Computed values

r2SCAN run on Bi4Ti3O12 (Pc) finished: largest Pockels coefficient = 15.3 pm/V, largest n3r = 231 pm/V, largest n3r over the permittivity along the field = 4.56 pm/V
r2SCAN run on Zn3BeO4 (Pmn21) finished: largest Pockels coefficient = 2.31 pm/V, largest n3r = 17.7 pm/V, largest n3r over the permittivity along the field = 1.95 pm/V
r2SCAN run on ZnScGaO4 (R3m) finished: largest Pockels coefficient = 1.50 pm/V, largest n3r = 11.8 pm/V, largest n3r over the permittivity along the field = 0.72 pm/V
r2SCAN run on TlSrVO4 (P212121) finished: largest Pockels coefficient = 0.36 pm/V, largest n3r = 3.07 pm/V, largest n3r over the permittivity along the field = 0.16 pm/V
r2SCAN run on CaGeSeO6 (P312) finished: largest Pockels coefficient = 0.35 pm/V, largest n3r = 2.36 pm/V, largest n3r over the permittivity along the field = 0.21 pm/V
r2SCAN and r2SCAN+rVV10 run on 3R-MoSeS (R3m) finished: largest Pockels coefficient = 3.56 pm/V, largest n3r = 59.1 pm/V, largest n3r over the permittivity along the field = 9.00 pm/V
r2SCAN run on Li2CaGeO4 (I-42m) finished: largest Pockels coefficient = 1.25 pm/V, largest n3r = 6.86 pm/V, largest n3r over the permittivity along the field = 0.57 pm/V
r2SCAN run on La3CdAlS7 (P63) finished: largest Pockels coefficient = 2.10 pm/V, largest n3r = 33.6 pm/V, largest n3r over the permittivity along the field = 1.55 pm/V
r2SCAN run on La2Cu2O2TeSe (P4mm) finished: largest Pockels coefficient = 0.99 pm/V, largest n3r = 19.3 pm/V, largest n3r over the permittivity along the field = 0.97 pm/V
r2SCAN run on alpha-Si3N4 finished: largest Pockels coefficient = 0.14 pm/V, largest n3r = 1.09 pm/V, largest n3r over the permittivity along the field = 0.14 pm/V
r2SCAN and r2SCAN+rVV10 run on LiTlHPO3 (C2) finished: largest Pockels coefficient = 4.81 pm/V, largest n3r = 29.4 pm/V, largest n3r over the permittivity along the field = 2.16 pm/V
r2SCAN and r2SCAN+rVV10 run on ordered Cd0.2Zn0.8Te (P3m1) finished: largest Pockels coefficient = 4.71 pm/V, largest n3r = 102 pm/V, largest n3r over the permittivity along the field = 9.80 pm/V
r2SCAN run on La3InS6 (P21212) finished: largest Pockels coefficient = 1.27 pm/V, largest n3r = 23.6 pm/V, largest n3r over the permittivity along the field = 1.16 pm/V
r2SCAN and r2SCAN+rVV10 run on WMo3Se2S6 (P-6m2) finished: largest Pockels coefficient = 0.02 pm/V, largest n3r = 1.06 pm/V, largest n3r over the permittivity along the field = 0.07 pm/V
r2SCAN and r2SCAN+rVV10 run on Sr2ZnAs2 (Cmc21) finished: largest Pockels coefficient = 0.97 pm/V, largest n3r = 26.0 pm/V, largest n3r over the permittivity along the field = 1.54 pm/V
r2SCAN run on CaMg3Si4O12 (C2) finished: largest Pockels coefficient = 0.71 pm/V, largest n3r = 3.27 pm/V, largest n3r over the permittivity along the field = 0.43 pm/V